PET-MAD-S 1.6 (machine-learned potential) run on sinoite (Si₂N₂O), -4.5% (001) biaxial strain, out-of-plane dimension fixed finished: energy difference ΔE with respect to the unstrained lattice = 41.95 meV/atom, average in-plane stress (tensile positive) = -12.18 GPa
CHGNet 0.3.0 (machine-learned potential) run on ordered Cd₂P₃I₀.₅Cl₀.₅ [C2], (010) biaxial strain, ε = +0.8% finished: energy difference ΔE with respect to the unstrained lattice = 0.269 meV/atom, average in-plane stress (tensile positive) = 0.223 GPa
DFT (PBEsol) run on SnSrO₂ [P2₁/m], +1.5% shear deformation between [001] and [010] finished: energy difference ΔE with respect to the unstrained lattice = 0.447 meV/atom, tangential stress = 0.460 GPa, hole eff. mass (directional harmonic avg.) = 2.955 m_0
DFT (PBEsol) run on ordered Ge₀.₂₅Si₀.₇₅O₂ [Pmmm], +0.75% shear deformation between [001] and [100] finished: energy difference ΔE with respect to the unstrained lattice = 0.283 meV/atom, tangential stress = 1.462 GPa
PET-OMat-S (machine-learned potential) run on Ta4Nb3C7 [R3m], +2% biaxial strain in the (0001) plane, other dimensions held finished: energy difference ΔE with respect to the unstrained lattice = 18.33 meV/atom, average in-plane stress (tensile positive) = 12.54 GPa
DFT (PBE) run on Si [Ia-3], +2% biaxial strain in the (001) plane, other dimensions held finished: energy difference ΔE with respect to the unstrained lattice = 9.431 meV/atom, average in-plane stress (tensile positive) = 3.982 GPa
DFT (PBEsol) run on PbSO₃ [P2₁/m], [001] axis strained uniaxially by +1% finished: energy difference ΔE with respect to the unstrained lattice = 0.203 meV/atom, longitudinal stress in uniaxial tension (+) or compression (−) = 0.572 GPa
MACE-MPA-0 (machine-learned potential) run on ordered InTe₀.₅Se₀.₂₅S₀.₂₅, nanosheet, uniaxially strained by +1.5% along a shortest lattice vector finished: energy difference ΔE with respect to the unstrained lattice = 0.976 meV/atom, uniaxial membrane stress (negative in compression) = 0.543 N/m
PET-OMAD-S (machine-learned potential) run on WMo7N8 [P3m1], -3% biaxial strain in the (0001) plane finished: energy difference ΔE with respect to the unstrained lattice = 31.91 meV/atom, average in-plane stress (tensile positive) = -18.29 GPa
DFT (LDA) run on γ-GaSe [R3m], +3% (0001) biaxial strain, out-of-plane dimension fixed finished: energy difference ΔE with respect to the unstrained lattice = 16.18 meV/atom, average in-plane stress (tensile positive) = 3.406 GPa
MACE-MPA-0 (machine-learned potential) run on MoSi₇C₈ [R3m], [0001] axis strained uniaxially by +0.5% finished: energy difference ΔE with respect to the unstrained lattice = 0.355 meV/atom, longitudinal stress in uniaxial tension (+) or compression (−) = 2.106 GPa
revTPSS run on Ge₃Si₁₁ [R3m], [0001] axis strained uniaxially by +1% finished: energy difference ΔE with respect to the unstrained lattice = 1.068 meV/atom, longitudinal stress in uniaxial tension (+) or compression (−) = 1.687 GPa
PBE+D4 run on AlCuCl₄ [P2/m], [100] axis strained uniaxially by -2.4% finished: energy difference ΔE with respect to the unstrained lattice = 1.127 meV/atom, longitudinal stress in uniaxial tension (+) or compression (−) = -0.830 GPa
DFT (PBE) run on Al₃AsSb₂ [P3m1], (11-20) biaxial strain, ε = +1.5% finished: energy difference ΔE with respect to the unstrained lattice = 4.329 meV/atom, average in-plane stress (tensile positive) = 1.660 GPa
SevenNet-0 (machine-learned potential) run on ordered SnS₀.₂₅Se₀.₃₇₅Te₀.₃₇₅ [Pmm2], (010) biaxial strain, ε = -1% finished: energy difference ΔE with respect to the unstrained lattice = 0.770 meV/atom, average in-plane stress (tensile positive) = -0.403 GPa
DFT (PBE) run on pre-perovskite TiPbO₃ [I4/m], (110) biaxial strain, ε = -2.25% finished: energy difference ΔE with respect to the unstrained lattice = 8.069 meV/atom, average in-plane stress (tensile positive) = -3.877 GPa
DFT (PBE) run on NbZr₂HfO₈ [Pmm2], [100] axis strained uniaxially by +1.5% finished: energy difference ΔE with respect to the unstrained lattice = 1.776 meV/atom, longitudinal stress in uniaxial tension (+) or compression (−) = 3.360 GPa
PET-OMAD-S (machine-learned potential) run on α-Si₃N₄, (11-20) biaxial strain, ε = -0.5% finished: energy difference ΔE with respect to the unstrained lattice = 0.748 meV/atom, average in-plane stress (tensile positive) = -2.259 GPa
DFT (PBEsol) run on VNb₂TaO₁₀ [Pm], [100] axis strained uniaxially by -1.5% finished: energy difference ΔE with respect to the unstrained lattice = 2.449 meV/atom, longitudinal stress in uniaxial tension (+) or compression (−) = -3.869 GPa
PET-OMat-S+D3(BJ) (machine-learned potential) run on ordered Ge₀.₅Si₀.₅O₂ [Cmmm], [100] axis strained uniaxially by -1% finished: energy difference ΔE with respect to the unstrained lattice = 1.297 meV/atom, longitudinal stress in uniaxial tension (+) or compression (−) = -4.850 GPa
GFN1-xTB (tight binding) run on Ga3AlN4 [P3m1], +2.4% biaxial strain in the (10-10) plane finished: energy difference ΔE with respect to the unstrained lattice = 8.671 meV/atom, average in-plane stress (tensile positive) = 4.332 GPa
SevenNet-0 (machine-learned potential) run on Ni₂PtCoSi₄ [P2₁/m], (001) biaxial strain, ε = -1.6% finished: energy difference ΔE with respect to the unstrained lattice = 3.848 meV/atom, average in-plane stress (tensile positive) = -2.994 GPa
MACE-MPA-0 (machine-learned potential) run on ZrSb₂ [Fddd], -2.25% (100) biaxial strain, out-of-plane dimension fixed finished: energy difference ΔE with respect to the unstrained lattice = 18.50 meV/atom, average in-plane stress (tensile positive) = -6.186 GPa
MACE-MPA-0 (machine-learned potential) run on ordered Sn₀.₂Si₀.₈ [Cm], (001) biaxial strain, ε = -2.4% finished: energy difference ΔE with respect to the unstrained lattice = 12.37 meV/atom, average in-plane stress (tensile positive) = -3.574 GPa
GFN1-xTB (tight binding) run on Sn₅Ge₆Si₃ [R3m], (0001) biaxial strain, ε = -1% finished: energy difference ΔE with respect to the unstrained lattice = 1.758 meV/atom, average in-plane stress (tensile positive) = -1.106 GPa
CHGNet 0.3.0 (machine-learned potential) run on C, sheet, +2% uniaxial strain in its plane, at right angles to a shortest lattice vector finished: energy difference ΔE with respect to the unstrained lattice = 7.269 meV/atom, uniaxial membrane stress (negative in compression) = 5.003 N/m
MACE-MPA-0 (machine-learned potential) run on w-BN [P6₃mc], [0001] axis strained uniaxially by +1% finished: energy difference ΔE with respect to the unstrained lattice = 1.687 meV/atom, longitudinal stress in uniaxial tension (+) or compression (−) = 9.086 GPa
DFT (LDA) run on HgCd₂F₆ [Immm], (100) biaxial strain, ε = +1% finished: energy difference ΔE with respect to the unstrained lattice = 0.982 meV/atom, average in-plane stress (tensile positive) = 1.276 GPa
rev-vdW-DF2 run on cubic perovskite NbKO₃, [111] axis strained uniaxially by -1.6% finished: energy difference ΔE with respect to the unstrained lattice = 2.529 meV/atom, longitudinal stress in uniaxial tension (+) or compression (−) = -3.886 GPa
PET-OMat-S (machine-learned potential) run on cubic perovskite CdRbF₃, +1.5% shear deformation between [001] and [110] finished: energy difference ΔE with respect to the unstrained lattice = 0.221 meV/atom, tangential stress = 0.254 GPa
MACE-MPA-0 (machine-learned potential) run on SnPb₆Se₇ [I4/mmm], [001] axis strained uniaxially by -1% finished: energy difference ΔE with respect to the unstrained lattice = 0.910 meV/atom, longitudinal stress in uniaxial tension (+) or compression (−) = -0.998 GPa
DFT (PBEsol) run on ordered Mg₀.₅Zn₀.₅SiO₃ [R3], [11-20] axis strained uniaxially by -2.4% finished: energy difference ΔE with respect to the unstrained lattice = 5.763 meV/atom, longitudinal stress in uniaxial tension (+) or compression (−) = -8.579 GPa